With r2SCAN, we obtain for a 2D form of Sn3SSe5 [R3, #146] (1-layer) (remark: doubtful) a VBM depth below vacuum of 6.34 eV.
With PBE, we obtain for the WSiC2 (11-20) surface [P3m1, #156] (4.6 Å thick film) a density of states within about 0.2 eV of the Fermi energy of 0.428 states/eV per atom.
Calculations on Cs2InAlBrCl5 [I4mm, #107] with PBEsol yield a mass density of 3.616 g/cm^3, a mean nearest-neighbor separation of 2.699 angstrom, a lattice parameter a of 7.487 angstrom, a lattice parameter c of 10.89 angstrom, a mean nearest-neighbour distance of Br of 2.566 angstrom and a mean nearest-neighbour distance of Cl of 2.327 angstrom.
Calculations on the (100) surface of HfO2 [P42/nmc] (5.3 Å film) with PBEsol yield an E_vac − E_CBM of 2.10 eV. Measurements on HfO2 (phase not stated) find an electron affinity of 2.5 eV.
Calculations on ZrBeSi (zirconium beryllium silicide) [P6_3/mmc, #194] with PBEsol yield a lattice parameter a of 3.714 angstrom, a lattice parameter c of 7.160 angstrom, a mass density of 4.981 g/cm^3, a mean nearest-neighbor separation of 2.361 angstrom and a minimum distance between any two atoms of 2.145 angstrom. Experiment gives it a = 3.722, c = 7.232 Å (B8_2) and a density of 4.95 g/cm³ (filled NiAs type, X-ray diffraction).
With PBEsol, we obtain for the (0001) surface of Pt2Sn3 intermetallic [P6_3/mmc, #194] (13.0 Å thick film) a vacuum work function of 3.94 eV.
Calculations on the γ′-Cu3Al (100) surface (6.3 Å thick film) with r2SCAN yield a mean nearest-neighbor separation of 2.546 angstrom, a film thickness measured between the outermost atomic centers of 4.355 angstrom and a minimum distance between any two atoms of 2.523 angstrom.
With r2SCAN, we obtain for the fluorite CdF2 (111) surface [Fm-3m, #225] (12.5 Å thick film) a VBM depth below vacuum of 8.60 eV. As measured, CdF2 (Fm-3m) has an ionisation energy of 11.7 eV (photoemission threshold, UPS).
With MACE-MPA-0 (machine-learned potential), we obtain for a neutral antimony-on-indium antisite defect (site 1 of 6) in In6P4SbAs [Pm, #6] (24-site supercell, all Δμ = 0 relative to the elemental phases) an energy of formation of 1.32 eV.
Calculations on the (100) surface of RbAuS [Cmcm] (9.9 Å film) with PBEsol yield a specific surface energy of 0.19 J/m2.
Calculations on a 2D form of NbMoSe4 (niobium molybdenum selenide) [Cm, #8] (1-layer) with rev-vdW-DF2 yield a vacuum work function of 5.70 eV.
Calculations on a neutral N vacancy (3-fold site) in ScV4N5 [P4/mmm] (30-atom cell, from the pure elements) with PBE yield an energy of formation of 3.05 eV.
Calculations on the (010) surface of IrBi2 intermetallic [P2_1/c, #14] (3.4 Å thick film) with r2SCAN+SOC yield a vacuum work function of 4.20 eV.
With PBE, we obtain for a neutral gallium-on-sulfur antisite defect in a sheet of GaS (gallium sulfide) (36 atoms/cell) a total spin moment ms of the cell of 1 Bohr magnetons and a maximum local spin moment of 0.266 Bohr magnetons.
Calculations on a sheet of 2H-WS2 [P63/mmc] (2 layers) with BLYP yield a computed smallest direct gap of 1.863 eV. As measured, bulk WS2 (P63/mmc) has a smallest direct gap of 2.0 eV (300 K, A exciton transition energy, exciton binding not added).
Calculations on a neutral N vacancy (site 1 of 4) in WMoN2 [P3m1] (32-atom cell, from the pure elements) with PET-OMat-S (machine-learned potential) yield an energy of formation of 1.18 eV.